formula, system, functional, remark, molecular ΔE_ads (negative for binding) [eV]
amorphous HfO2 with 6.7 OH per nm², "tetrakis(dimethylamido)hafnium adsorbed on a full inhibitor layer of octylphosphonic acid (bound by OctPO3H2 + OH* → PC8H17O3* + H* + H2O; 5.0 per nm²), 1.19 nm² cell", HSE06-D3(BJ)//r2SCAN+rVV10, not checked against measurements; one patch of a glass that a learned potential made; the reference layer relaxed to a lower form, -0.60
bare (100) face of copper, "(cyclopentadienyl)tris(dimethylamido)hafnium adsorbed, 1.01 nm² surface unit cell", optB88-vdW//r2SCAN+rVV10, not checked against measurements; crowded by its periodic images; the adsorbed molecule has a nearly broken bond, -1.33
"(NH2 + H)/Si(100)-(2×1) (1 NH2 and 1 H per dimer, all NH2 on the same side of the row)", "(cyclopentadienyl)tris(dimethylamido)hafnium adsorbed, 1.18 nm² surface unit cell", ωB97M-V//r2SCAN+rVV10, not checked against measurements, -0.87
"Mo native oxide, modeled as a-MoO3 with 4.1 OH/nm²", "tetrakis(dimethylamido)hafnium adsorbed on a full inhibitor layer of bis(dimethylamino)dimethylsilane (bound by SiMe2(NMe2)2 + H* → SiC4H12N* + C2H7N; 2.0 per nm²), less one molecule per cell,, 1.46 nm² surface unit cell", HSE06-D3(BJ)//r2SCAN+rVV10, not checked against measurements; its electronic state is in doubt; one patch of a glass that a learned potential made, -1.97
amorphous Si3N4 with 4.3×10¹⁴ cm⁻² NH2 and 4.3×10¹⁴ cm⁻² NH, "bis(ethylcyclopentadienyl)ruthenium adsorbed on a full inhibitor layer of (3-aminopropyl)triethoxysilane (bound by APTES → SiC9H22NO3* + H*; 1.7 per nm²), less one molecule per cell,, 1.16 nm² surface unit cell", optB88-vdW//r2SCAN+rVV10, not checked against measurements; one patch of a glass that a learned potential made; the slab has a lower form, -1.51
"bare CoSi2(111), ending in a Si-Co-Si trilayer", "MoCl5 adsorbed on a full inhibitor layer of butanethiol (bound by BuSH → C4H9S* + H*; 3.6 per nm²), less one molecule per cell,, 1.10 nm² cell", rev-vdW-DF2//r2SCAN+rVV10, not checked against measurements, -1.97
"Si0.5Ge0.5(100)-(2×1), with one H on each dimer atom", "bis(ethylcyclopentadienyl)ruthenium adsorbed, 1.22 nm² cell", r2SCAN+rVV10, not checked against measurements; one random arrangement of the alloy, -0.65
bare (110) face of molybdenum, "H2 adsorbed on a full inhibitor layer of N,N-dimethylaniline (bound by PhNMe2 → C8H10N* + ½ H2; 2.0 per nm²), 1.54 nm² surface unit cell", r2SCAN+rVV10, this method missed its lab check on layers' densities and losses, -0.06